{"formula": "amorphous ternary oxide containing gallium and zinc in a mole ratio of 2 to 1", "case": "Ga atom (bonded to 4 O; 3.79 Å from the defect) at an O vacancy (charge +2; the missing O was bonded to 2 Ga and 1 Zn; nearest metals Zn at 2.2 Å, Ga at 2.7 Å, Ga at 3.3 Å, Ga at 3.5 Å and Zn at 3.5 Å)", "xc": "HSE06 on r2SCAN geometries", "remark": "such values missed their lab check; a learned potential made the glass", "NQCC C_Q for Ga-71 [MHz]": 23.1}
{"formula": "amorphous ternary oxide containing indium and gallium in a mole ratio of 2 to 1", "case": "Ga atom (bonded to 6 O at 1.86 to 2.17 Å), defect-free, quenched sample 8", "xc": "r2SCAN meta-GGA", "remark": "such values missed their lab check; a learned potential made the glass", "NQCC C_Q for Ga-71 [MHz]": -26.3, "electric-field-gradient (EFG) asymmetry η": 0.57}
{"formula": "a-In–Ga–Zn–O with cation ratio In:Ga:Zn = 1:4:1", "case": "Ga atom (bonded to 4 O; 2.54 Å from the defect) at interstitial H (charge -1; as a hydroxyl; nearest metals Ga at 2.5 Å, Ga at 2.6 Å, In at 2.8 Å, Ga at 2.8 Å and Ga at 3.6 Å)", "xc": "LAK on r2SCAN geometries", "remark": "such values missed their lab check; a learned potential made the glass; metals trap two of the electrons, and in HSE06 such forms are almost never as stable as charge +1", "NQCC C_Q for Ga-71 [MHz]": -20.2}
{"formula": "a-Ga₂O₃", "case": "Ga atom (bonded to 5 O at 1.87 to 2.34 Å), defect-free, quenched sample 5", "xc": "HSE06 on r2SCAN geometries", "remark": "such values missed their lab check; a learned potential made the glass", "NQCC C_Q for Ga-71 [MHz]": 14.4}
{"formula": "amorphous Ga-Zn oxide (Ga:Zn = 5:1)", "case": "Ga atom (neighbours O at 1.87, 1.92 and 1.93 Å; H at 1.56 Å; nearest metal Ga at 3.04 Å; 1.56 Å from the defect) at an O vacancy with one H 2.9 Å away (charge -1; as H on metal; the missing O was bonded to 3 Ga; the metals nearest to the vacant site are Ga at 1.6 Å, Ga at 1.6 Å, Ga at 2.1 Å, Ga at 3.4 Å and Ga at 3.4 Å)", "xc": "r2SCAN meta-GGA", "remark": "such values missed their lab check; a learned potential made the glass; metals trap two of the electrons", "NQCC C_Q for Ga-71 [MHz]": -28.6, "electric-field-gradient (EFG) asymmetry η": 0.57}
{"formula": "amorphous In-Ga oxide (In:Ga = 1:2)", "case": "Ga atom (bonded to 4 O; to 5 O without the defect; 2.58 Å from the defect) at an O vacancy (charge 0; the missing O was bonded to 1 In and 2 Ga; nearest metals Ga at 1.2 Å, In at 2.2 Å, Ga at 2.6 Å, Ga at 2.8 Å and Ga at 3.5 Å)", "xc": "r2SCAN meta-GGA", "remark": "such values missed their lab check; a learned potential made the glass", "NQCC C_Q for Ga-71 [MHz]": 29.0, "electric-field-gradient (EFG) asymmetry η": 0.30}
{"formula": "a-In–Ga–Zn–O with cation ratio In:Ga:Zn = 1:3:2", "case": "Ga atom (bonded to 4 O; 1.86 Å from the defect) at an O vacancy (charge +2; the missing O was bonded to 3 Ga; nearest metals Ga at 1.9 Å, Ga at 2.1 Å, Ga at 2.4 Å, Ga at 3.3 Å and Ga at 3.3 Å)", "xc": "LAK on r2SCAN geometries", "remark": "such values missed their lab check; a learned potential made the glass; includes a lasting rearrangement of the glass", "NQCC C_Q for Ga-71 [MHz]": 26.8}
{"formula": "amorphous In-Ga oxide (In:Ga = 1:5)", "case": "Ga atom (bonded to 5 O at 1.88 to 2.02 Å), defect-free, quenched sample 4", "xc": "r2SCAN meta-GGA", "remark": "such values missed their lab check; a learned potential made the glass", "NQCC C_Q for Ga-71 [MHz]": -7.7, "electric-field-gradient (EFG) asymmetry η": 0.68}
{"formula": "a-In–Ga–Zn–O with cation ratio In:Ga:Zn = 2:3:1", "case": "Ga atom (bonded to 5 O; 3.13 Å from the defect) at interstitial H (charge -1; as a hydroxyl; nearest metals Ga at 2.3 Å, Ga at 2.4 Å, In at 2.7 Å, In at 2.8 Å and In at 3.0 Å)", "xc": "HSE06 on r2SCAN geometries", "remark": "such values missed their lab check; a learned potential made the glass; metals trap two of the electrons, and in HSE06 such forms are almost never as stable as charge +1; includes a lasting rearrangement of the glass", "NQCC C_Q for Ga-71 [MHz]": 10.6}
{"formula": "amorphous ternary oxide containing indium and gallium in a mole ratio of 1 to 1", "case": "Ga atom (bonded to 4 O; 3.63 Å from the defect) at an O vacancy holding one H (charge +1; as H on metal; the missing O was bonded to 3 In and 1 Ga; nearest metals Ga at 1.9 Å, In at 2.3 Å, In at 2.6 Å, In at 2.7 Å and Ga at 3.6 Å)", "xc": "LAK on r2SCAN geometries", "remark": "such values missed their lab check; a learned potential made the glass", "NQCC C_Q for Ga-71 [MHz]": 12.3}
{"formula": "a-In–Ga–Zn–O with cation ratio In:Ga:Zn = 1:2:1", "case": "Ga atom (bonded to 5 O; 2.79 Å from the defect) at interstitial H (charge -1; as a hydroxyl; nearest metals Ga at 2.5 Å, Ga at 2.5 Å, Ga at 2.8 Å, In at 2.8 Å and In at 3.0 Å)", "xc": "LAK on r2SCAN geometries", "remark": "such values missed their lab check; a learned potential made the glass; it may ionize in a larger cell; metals trap two of the electrons, and in HSE06 such forms are almost never as stable as charge +1; includes a lasting rearrangement of the glass; the sign means little, as η is near 1", "NQCC C_Q for Ga-71 [MHz]": -37.1}
{"formula": "a-In–Ga–Zn–O with cation ratio In:Ga:Zn = 2:1:3", "case": "Ga atom (bonded to 4 O; 2.69 Å from the defect) at interstitial H (charge -1; as a hydroxyl; nearest metals Zn at 2.3 Å, Zn at 2.4 Å, Ga at 2.7 Å, Zn at 2.9 Å and Ga at 3.0 Å)", "xc": "LAK on r2SCAN geometries", "remark": "such values missed their lab check; a learned potential made the glass; it may ionize in a larger cell; metals trap two of the electrons, and in HSE06 such forms are almost never as stable as charge +1", "NQCC C_Q for Ga-71 [MHz]": 18.4}
{"formula": "amorphous ternary oxide containing gallium and zinc in a mole ratio of 1 to 1", "case": "Ga atom (neighbours O at 1.83, 1.84, 1.88 and 1.95 Å; nearest metal Zn at 3.08 Å; 2.71 Å from the defect) at an O vacancy (charge +2; the missing O was bonded to 2 Ga and 1 Zn; nearest metals Ga at 1.9 Å, Zn at 2.0 Å, Ga at 2.7 Å, Ga at 3.3 Å and Zn at 3.4 Å)", "xc": "HSE06 on r2SCAN geometries", "remark": "such values missed their lab check; a learned potential made the glass", "NQCC C_Q for Ga-71 [MHz]": 20.7, "electric-field-gradient (EFG) asymmetry η": 0.64}
{"formula": "a-InGaZnO₄ cooled at a rate of 3 × 10¹² K/s", "case": "Ga atom (with a share of the trapped electrons; neighbours O at 1.88, 1.89 and 1.92 Å; nearest metal Ga at 2.60 Å; 1.68 Å from the defect) at an O vacancy with one H 3.7 Å away (charge -1; as H on metal; the missing O was bonded to 1 In, 1 Ga and 2 Zn; the metals nearest to the vacant site are Ga at 1.2 Å, Ga at 1.7 Å, Ga at 2.8 Å, Zn at 3.0 Å and In at 3.3 Å)", "xc": "HSE06 on r2SCAN geometries", "remark": "such values missed their lab check; a learned potential made the glass; it may ionize in a larger cell; metals trap two of the electrons, and in HSE06 such forms are almost never as stable as charge +1", "NQCC C_Q for Ga-71 [MHz]": -20.9, "electric-field-gradient (EFG) asymmetry η": 0.51}
{"formula": "a-In–Ga–Zn–O with cation ratio In:Ga:Zn = 3:1:1", "case": "Ga atom (bonded to 4 O at 1.85 to 1.91 Å), defect-free, quenched sample 8", "xc": "HSE06 on r2SCAN geometries", "remark": "such values missed their lab check; a learned potential made the glass; the sign means little, as η is near 1", "NQCC C_Q for Ga-71 [MHz]": -15.2}
{"formula": "a-In–Ga–Zn–O with cation ratio In:Ga:Zn = 5:1:3", "case": "Ga atom (bonded to 4 O at 1.81 to 1.85 Å), defect-free, quenched sample 5", "xc": "r2SCAN meta-GGA", "remark": "such values missed their lab check; a learned potential made the glass", "NQCC C_Q for Ga-71 [MHz]": -9.8, "electric-field-gradient (EFG) asymmetry η": 0.71}
{"formula": "a-In–Ga–Zn–O with cation ratio In:Ga:Zn = 4:2:3", "case": "Ga atom (neighbours O at 1.91, 1.93, 1.98, 2.00 and 2.13 Å; H at 1.73 Å; nearest metal Ga at 2.72 Å; 1.73 Å from the defect) at an O vacancy with one H 2.8 Å away (charge -1; as H on metal; the missing O was bonded to 3 In; the metals nearest to the vacant site are In at 1.9 Å, In at 2.0 Å, In at 2.5 Å, In at 3.1 Å and In at 3.2 Å)", "xc": "HSE06 on r2SCAN geometries", "remark": "such values missed their lab check; a learned potential made the glass; metals trap two of the electrons, and in HSE06 such forms are almost never as stable as charge +1", "NQCC C_Q for Ga-71 [MHz]": -15.9, "electric-field-gradient (EFG) asymmetry η": 0.35}
{"formula": "a-In–Ga–Zn–O with cation ratio In:Ga:Zn = 3:2:1", "case": "Ga atom (bonded to 4 O; 3.58 Å from the defect) at interstitial H (charge +1; as a hydroxyl; nearest metals Zn at 2.4 Å, In at 2.6 Å, Zn at 2.8 Å, Ga at 3.2 Å and Ga at 3.4 Å)", "xc": "LAK on r2SCAN geometries", "remark": "such values missed their lab check; a learned potential made the glass", "NQCC C_Q for Ga-71 [MHz]": 22.2}